Task: estimate the r²SCAN+D3(BJ) result for the (110) surface of Zr2Al3 (P4/m) (4.7 Å film).
Answer: work function 3.60 eV

Q: What does HISS give for CuP4 (010) (P21/c) (film thickness 4.8 Å) (remark: doubtful: it includes the strain energy of another functional's geometry)?
A: The surface energy σ is 0.86 J m⁻².

Q: What does PBEsol give for the (11-20) surface of Sn2Ge3Se2Te3 (R3m) (4.2 Å film)?
A: The surface energy σ is 0.26 J m⁻².

Q: What does HISS+SOC give for BaAgSbSe3 (110) (P21/m) (film thickness 11.3 Å)?
A: The theoretical Eg (direct) is 1.809 eV.

Q: What does r2SCAN give for Y2CuAl3 (P63/mmc)?
A: The DOS near EF (about ±0.4 eV) is 0.581 states/eV per atom.

Task: estimate the PBEsol result for Ti2TaMo3 (11-20) (P3m1) (film thickness 4.5 Å).
Answer: work function 4.60 eV

Q: What does r2SCAN give for TiVZn4 (110) (P4/mmm) (film thickness 5.8 Å) (remark: doubtful: the cells may be in different spin or electronic states, so their differences needn't come from the stated change)?
A: The DOS near EF (about ±0.2 eV) is 0.818 states/eV per atom.

Q: What does vdW-DF3-opt2 give for AuTlS2 (100) (P4/mbm) (film thickness 14.8 Å)?
A: The surface energy σ is 0.29 J m⁻².

Task: estimate the r2SCAN result for Hf12TiAl3 (P4/mmm).
Answer: length of lattice vector a 4.342 Å and cell length c 17.38 Å

Task: estimate the PBEsol result for ordered K0.6Na0.4I (010) (Immm) (film thickness 6.8 Å).
Answer: valence band maximum below the vacuum level 5.85 eV

Q: What does r2SCAN give for Y2Cu6Al (11-20) (P-3m1) (film thickness 10.7 Å)?
A: The ⟨dNN⟩ is 2.530 Å, the height difference between the highest and lowest nuclei in the film is 10.21 Å and the minimum atomic pair distance r_min is 2.375 Å.

Q: What does EV93 give for La2CoAlO6 (11-20) (R-3) (film thickness 5.4 Å)?
A: The magnetization M is 0.20 μB per atom.

Task: estimate the r2SCAN result for neutral antisite Ge on the C sublattice (site 2 of 3) in Ge4Si5C3 (P3m1) (36-atom cell, chemical potentials of the pure elements).
Answer: formation energy E_f -1.18 eV

Task: estimate the PBEsol result for Y2MnSe2S2 (Imma).
Answer: D_calc 4.345 g/cc, ⟨dNN⟩ 2.526 Å, length of lattice vector a 7.878 Å, b 7.934 Å, cell length c 11.13 Å and mean separation ⟨d⟩ between sulfur and its 4 closest neighbors 2.641 Å

Task: estimate the r2SCAN result for CaZn2Sb2 (Amm2).
Answer: DOS near EF (about ±0.2 eV) 0.080 states/eV per atom

Task: estimate the r2SCAN result for HfIrCoIn (Imm2).
Answer: theoretical energy band gap 0.00 eV